Calculated properties

C₄H₇N₃Se₂ (P2₁/c, monoclinic) was studied in HSE06+D3 (remark: doubtful: the cells may differ in a second way, such as a distortion that only some of them made, so their differences needn't come from the stated change), where its mean electron mass equals 0.59 electron masses. Mn₃WO₆ (R3̄, rhombohedral) (-1.5% uniaxial strain along [11-20], other dimensions held) was studied in DFT-LDA (remark: not the ground state; doubtful: the gap is so narrow that the bands may be crossed or inverted), where its calculated band gap equals 0.14 eV. Within PET-OMAD-S+D3(BJ) (machine-learned potential), AgCd2GaS4 (Pmn21) (-1.2% uniaxial strain along [001]) is found to have an energy relative to the unstrained cell of 0.756 meV/atom and a uniaxial stress, positive in tension of -0.898 GPa. Within vdW-DF-cx, Ti₃Ni₂Al (P4/mmm, tetragonal) is found to have a calculated band gap of 0.00 eV. Within RPA@PBEsol, V₂Cu (P3̄m1, trigonal) (remark: doubtful: it includes the strain energy of another functional's geometry) is found to have an energy of formation of 0.17 eV per atom. Ru₆Al₄SiGe (C2/m, monoclinic) (-0.5% uniaxial strain along [100]) was studied in r2SCAN meta-GGA, where its lattice constant a equals 8.367 Å, its lattice constant b equals 5.948 Å, its lattice constant c equals 6.638 Å, its density equals 8.635 g/cm³, its mean distance to the nearest neighbour equals 2.538 Å and its shortest distance from Si to its first shell of neighbours equals 2.511 Å. In the lab, unstrained Ni (Fm-3m) shows a saturation moment per atom of 0.6 μB (bulk). Within r2SCAN meta-GGA, hcp Ni (P63/mmc) (+3% uniaxial strain along [0001]) is found to have a net moment of 0.70 μB per atom. Within r2SCAN meta-GGA, ZnSnGeO₅ (C2/c, monoclinic) is found to have a volume of 13.0 Å³ per atom. When unstrained ZnS (zinc blende, F-43m) is measured, the band gap is 3.68 eV (direct, bulk). Within DFT-LDA, NaCl-type ZnS (-2.4% biaxial strain in the (001) plane, other dimensions held) is found to have a calculated band gap of 0.00 eV. PdAg₆Au₂In₃ (P3m1, trigonal) was studied in MACE-MPA-0 (machine-learned potential), where its energy of formation equals -0.08 eV per atom. ZrPd2Cu (I4/mmm) was studied in DFT (PBEsol), where its energy of formation equals -0.63 eV per atom. Within r2SCAN meta-GGA, MnAlB (C2/m) (+3.6% biaxial strain in the (001) plane, other dimensions held) is found to have a mean distance to the nearest neighbour of 2.007 Å, a shortest distance from Al to its first shell of neighbours of 2.207 Å and a longest distance from Al to its first shell of neighbours of 2.207 Å. MoIr₃Co₂ (P6̄m2, hexagonal) was studied in PET-OMat-S (machine-learned potential), where its elastic constant C44 equals 114.4 GPa, its Poisson's ratio (Hill average) equals 0.270, its longitudinal speed of sound in a polycrystal equals 5.155 km/s, its transverse speed of sound in a polycrystal equals 2.892 km/s and its elastic Debye temperature equals 400.7 K. Hg₂Mg₂S₃Te (P4mm, tetragonal) was studied in PET-OMat-S (machine-learned potential), where its elastic constant C44 equals 9.56 GPa, its Poisson's ratio (Hill average) equals 0.369, its longitudinal speed of sound in a polycrystal equals 3.266 km/s, its transverse speed of sound in a polycrystal equals 1.490 km/s and its elastic Debye temperature equals 174.6 K. In experiments on unstrained SiC (33R, R3m), a = 3.073, c = 82.94 Å (hexagonal axes). In experiments on unstrained SiC (6H, 15R and 3C mixture), the density is 3.22 g/cm³ (ceramic, hot-pressed, mixed polytypes). Within r2SCAN meta-GGA, 33R-SiC (R3m) (+2.4% biaxial strain in the (10-10) plane) is found to have a lattice constant c of 85.06 Å, a density of 3.096 g/cm³, a mean distance to the nearest neighbour of 1.892 Å, a shortest distance from Si to its first shell of neighbours of 1.891 Å, a longest distance from Si to its first shell of neighbours of 1.934 Å and a strain normal to the (10-10) plane of -0.672 %. Cu₂TiN₂ (P3̄m1, trigonal) was studied in r2SCAN meta-GGA, where its elastic constant C33 equals 233.6 GPa, its elastic constant C44 equals 78.88 GPa, its Poisson's ratio (Hill average) equals 0.290, its longitudinal speed of sound in a polycrystal equals 6.891 km/s, its transverse speed of sound in a polycrystal equals 3.747 km/s and its elastic Debye temperature equals 575.5 K.